Calculated properties

Calculations on a neutral tungsten-site vacancy (v_W) (site 2 of 4) in VW7 (space group P4/mmm) (32-atom supercell, V-rich conditions) with BEEF-vdW (remark: doubtful: it includes the strain energy of another functional's geometry) yield an E_form of 3.9 eV.
Calculations on a neutral sulfur-site vacancy (V_S) (site 4 of 5) in Hf2S10Sn3 (space group P-3m1) (45-site supercell, all Δμ = 0 relative to the elemental phases) with r2SCAN+D3(BJ)-ATM yield an E_form of 1.9 eV.
With GGA-PBEsol, we obtain for neutral silicon on the carbon site (Si_C) (site 1 of 2) in C7GeSi8 (space group F-43m) (64-site supercell, all Δμ = 0 relative to the elemental phases) an E_form of 2.1 eV.
Calculations on neutral interstitial lanthanum (La_i) in LaSiZn (space group I-4m2) (30-site supercell, all Δμ = 0 relative to the elemental phases) with SOGGA (remark: doubtful: it includes the strain energy of another functional's geometry) yield an E_form of 2.2 eV.
With r²SCAN, we obtain for neutral gold on the nickel site (Au_Ni) in AuNi2Sc (space group P4/mmm) (32-site supercell, all Δμ = 0 relative to the elemental phases) an E_form of 0.5 eV.
With GGA-PBEsol, we obtain for a neutral Au vacancy (site 1 of 5) in PtAu15 (space group P-6m2) (32-atom cell, Pt-rich) an E_form of 0.5 eV.
Calculations on a neutral sulfur-site vacancy (V_S) (site 2 of 2) in SSeTeZn3 (space group Pm) (24-site supercell, all Δμ = 0 relative to the elemental phases) with HSE yield an E_form of 3.9 eV.
With MACE-MPA-0 (machine-learned potential), we obtain for neutral magnesium on the palladium site (Mg_Pd) (site 2 of 3) in Ca2MgPd4Sb3 (space group P-4m2) (30-site supercell, all Δμ = 0 relative to the elemental phases) an E_form of 0.3 eV.
With r2SCAN+D3(BJ)+SOC, we obtain for a neutral Pt-on-Sn antisite in TiPt6Sn (space group P4/mmm) (32-atom cell, from the pure elements) (remark: doubtful: it includes the strain energy of another functional's geometry) an E_form of 1.5 eV.
With LDA, we obtain for neutral interstitial zinc (Zn_i) in BaGaZn3 (space group I4mm) (25-site supercell, all Δμ = 0 relative to the elemental phases) (remark: doubtful: it includes the strain energy of another functional's geometry) an E_form of 0.5 eV.
With GGA-PBEsol, we obtain for a neutral Ga vacancy (site 1 of 4) in CuGa5Te8 (space group C2) (42-atom cell, from the pure elements) (remark: doubtful) an E_form of 1.9 eV.
Calculations on a neutral B vacancy (site 3 of 3) in Fe3B7O13Cl (space group R3c) (48-atom cell, from the pure elements) with GGA-PBEsol yield an E_form of 4.8 eV.
Calculations on a neutral Pd vacancy (site 5 of 5) in CoPd12In3 (space group P4/mmm) (32-atom cell, from the pure elements) with GGA-PBEsol yield an E_form of 1.2 eV.
With SevenNet-l3i5+D3(BJ) (machine-learned potential), we obtain for neutral oxygen in an interstitial position (O_i) in S3SeSnTi (space group P3m1) (36-site supercell, all Δμ = 0 relative to the elemental phases) an E_form of -0.9 eV.
Calculations on neutral boron in an interstitial position (B_i) in Au4SbSr (space group F-43m) (24-site supercell, all Δμ = 0 relative to the elemental phases) with LDA (remark: doubtful: it includes the strain energy of another functional's geometry) yield an E_form of 1.1 eV.
Calculations on a neutral Zn vacancy (4-fold site) in RbZn4P3 (space group R-3m) (32-atom cell, from the pure elements) with r2SCAN+D3(BJ) (remark: doubtful: it includes the strain energy of another functional's geometry) yield an E_form of 1.3 eV.
Calculations on a neutral O vacancy in CaH2O2 (space group P-3m1) (45-atom cell, from the pure elements) with SCAN (remark: doubtful: it includes the strain energy of another functional's geometry) yield an E_form of 4.4 eV.
With r²SCAN, we obtain for a neutral Bi vacancy in YGeBi (space group Cmcm) (30-atom cell, from the pure elements) (remark: doubtful) an E_form of -0.7 eV.
With r2SCAN+SOC, we obtain for a neutral Sc vacancy (site 2 of 3) in Sc5BiSe4 (space group Immm) (30-atom cell, from the pure elements) (remark: doubtful: it includes the strain energy of another functional's geometry) an E_form of 0.6 eV.
Calculations on a neutral Hf-on-Ta antisite in HfZrTaSi6 (space group P2) (36-atom cell, from the pure elements) with SevenNet-0 (machine-learned potential) yield an E_form of -0.2 eV.
Calculations on neutral hydrogen in an interstitial position (H_i) in CGa2Ti6 (space group P-62m) (27-site supercell, all Δμ = 0 relative to the elemental phases) with GGA-PBEsol yield an E_form of -0.8 eV.
With GGA-PBEsol, we obtain for a neutral titanium-site vacancy (V_Ti) (3-fold site) in As2S2Ti7 (space group Imm2) (33-site supercell, all Δμ = 0 relative to the elemental phases) an E_form of 2.9 eV.
Calculations on a neutral In-on-P antisite (site 3 of 4) in In6GaP4As3 (space group P1) (28-atom cell, from the pure elements) with HSE (remark: doubtful: it includes the strain energy of another functional's geometry) yield an E_form of 2.7 eV.
Calculations on a neutral iron-site vacancy (V_Fe) (site 1 of 2) in Al5Fe3 (space group P4/mmm) (32-atom supercell, Al-rich conditions) with LDA (remark: doubtful: it includes the strain energy of another functional's geometry) yield an E_form of 0.9 eV.